First-principles data

SiCl3N(C(CH3)(NCH3))(CH3) adsorbed on Co/Si-terminated CoSi2(110)
functional: rev-vdW-DF2
remark: a lower, chelated state may have been missed
ΔE_ZPE,ads: 0.04 eV
net adsorbate charge (Bader partitioning of the electron density): 0.01 e
ΔΦ_ads at an area of 1.62 nm² per adsorbate: -0.82 eV
harmonic ν_max of the adsorbate: 3033 cm^-1

cyclo[C(CH3)CH2CH2CH2CH] adsorbed on Al-terminated D0₂₃-ZrAl3(110)
functional: rev-vdW-DF2
ΔE_ZPE,ads: -0.01 eV
net adsorbate charge (Bader partitioning of the electron density): -1.35 e
ΔΦ_ads at an area of 1.47 nm² per adsorbate: 0.09 eV
harmonic ν_max of the adsorbate: 2976 cm^-1

Al(CH3)ClI adsorbed on Al/Cu-terminated θ-CuAl2(101)
functional: rev-vdW-DF2
ΔE_ZPE,ads: 0 eV
net adsorbate charge (Bader partitioning of the electron density): -0.26 e
ΔΦ_ads at an area of 1.41 nm² per adsorbate: 0.03 eV
harmonic ν_max of the adsorbate: 3015 cm^-1

CH3CCH/Ni2Al3(10-11) (Al-terminated)
functional: rev-vdW-DF2
ΔE_ZPE,ads: 0.03 eV
net adsorbate charge (Bader partitioning of the electron density): -2.45 e
ΔΦ_ads at an area of 1.21 nm² per adsorbate: 0.07 eV
harmonic ν_max of the adsorbate: 2955 cm^-1

CF4 adsorbed on the Ir (100) facet
functional: rev-vdW-DF2
ΔE_ZPE,ads: 0.02 eV
net adsorbate charge (Bader partitioning of the electron density): -0.03 e
ΔΦ_ads at an area of 1.19 nm² per adsorbate: -0.06 eV
harmonic ν_max of the adsorbate: 1187 cm^-1

AlH2(CH2CHCH2)/NiAl(100) (Al-terminated)
functional: rev-vdW-DF2
remark: some starts fell apart, so it may be short-lived
ΔE_ZPE,ads: 0.01 eV
ΔΦ_ads at an area of 1.0 nm² per adsorbate: -0.04 eV
harmonic ν_max of the adsorbate: 3026 cm^-1

HN(CH3)2 adsorbed on the NiSi (010) facet terminated by nickel and silicon (b axis shortest, c axis longest)
functional: rev-vdW-DF2
ΔE_ZPE,ads: 0.07 eV
net adsorbate charge (Bader partitioning of the electron density): -0.05 e
ΔΦ_ads at an area of 1.16 nm² per adsorbate: -1.04 eV
harmonic ν_max of the adsorbate: 3167 cm^-1

Ru(acac)2(CO)2 adsorbed on Ru(10-11), acac: acetylacetonate
functional: rev-vdW-DF2
ΔE_ZPE,ads: -0.23 eV
net adsorbate charge (Bader partitioning of the electron density): -1.69 e
ΔΦ_ads at an area of 1.59 nm² per adsorbate: -0.68 eV
harmonic ν_max of the adsorbate: 3064 cm^-1

CH2CHCCH adsorbed on Si/Ti-terminated Ti5Si3(0001)
functional: rev-vdW-DF2
remark: the program warned about an electronic state
ΔE_ZPE,ads: 0.06 eV
net adsorbate charge (Bader partitioning of the electron density): -1.77 e
ΔΦ_ads at an area of 1.44 nm² per adsorbate: -0.27 eV
harmonic ν_max of the adsorbate: 3127 cm^-1

SiClI3 adsorbate on a Mo/Si-terminated (110) slab of tetragonal MoSi2
functional: rev-vdW-DF2
ΔE_ZPE,ads: 0 eV
net adsorbate charge (Bader partitioning of the electron density): -0.62 e
ΔΦ_ads at an area of 1.25 nm² per adsorbate: 0.54 eV
harmonic ν_max of the adsorbate: 447 cm^-1

atomic iodine adsorbed on Si-terminated Mo5Si3(110)
functional: rev-vdW-DF2
ΔE_ZPE,ads: 0.02 eV
net adsorbate charge (Bader partitioning of the electron density): -0.34 e
ΔΦ_ads at an area of 1.01 nm² per adsorbate: -0.07 eV
harmonic ν_max of the adsorbate: 128 cm^-1

AlH2F adsorbed on RuAl(110) exposing both Al and Ru atoms
functional: rev-vdW-DF2
ΔE_ZPE,ads: 0.02 eV
net adsorbate charge (Bader partitioning of the electron density): 0.54 e
ΔΦ_ads at an area of 1.01 nm² per adsorbate: 0.49 eV
harmonic ν_max of the adsorbate: 1771 cm^-1

SiF2I2/HfSi(210) adsorption system (Si-terminated surface, crystal axes chosen so that b < c < a)
functional: rev-vdW-DF2
remark: an adsorbate has partly split
ΔE_ZPE,ads: -0.01 eV
net adsorbate charge (Bader partitioning of the electron density): -1.03 e
ΔΦ_ads at an area of 1.07 nm² per adsorbate: 0.66 eV
harmonic ν_max of the adsorbate: 822 cm^-1

N2H4 adsorbed on the Rh (100) facet
functional: rev-vdW-DF2
ΔE_ZPE,ads: 0.08 eV
net adsorbate charge (Bader partitioning of the electron density): 0.24 e
ΔΦ_ads at an area of 1.16 nm² per adsorbate: -1.25 eV
harmonic ν_max of the adsorbate: 3354 cm^-1